Computed values

* α-cristobalite SiO₂(101) with 4.9 Q3 silanols (single Si-OH) per nm², reaction O-SiMe2(NMe2)* + H → O-SiMe(NMe2)(CH2)* + H2 (hydrogen abstraction by a radical; following O-H* + SiMe2(NMe2)2 → O-SiMe2(NMe2)* + HNMe2; the grafted Si is bonded to one O of the surface), 1.63 nm² surface cell: transition-state theory on HSE06-D3(BJ)//r2SCAN+rVV10 (remark: not checked against measurements) log10 r (r in s⁻¹ per free site), from the gas phase at 1 Torr and 100 °C 1.5, log10 r (r in s⁻¹ per free site), from the gas phase at 1 Torr and 200 °C 2.3, log10 r (r in s⁻¹ per free site), from the gas phase at 1 Torr and 300 °C 2.9, log10 r (r in s⁻¹ per free site), from the gas phase at 1 Torr and 400 °C 3.3
* hydrogen-terminated silicon (111) with one Si-H bond per top-layer atom, etch step (*Si)GeBr3 + H2O(g) → *SiH + GeBr3(OH)(g) (H2O breaking the last Ge-Si back bond), 1.15 nm² surface cell: transition-state theory on RPBE//r2SCAN+rVV10 (remark: r2SCAN+rVV10 missed its lab check on barriers) log₁₀ of the barrier-crossing rate (s⁻¹ per free site) from the gas phase at 25 °C and 1 Torr -32.3, log₁₀ of the barrier-crossing rate (s⁻¹ per free site) from the gas phase at 250 °C and 1 Torr -17.4, log₁₀ of the barrier-crossing rate (s⁻¹ per free site) from the gas phase at 600 °C and 1 Torr -9.3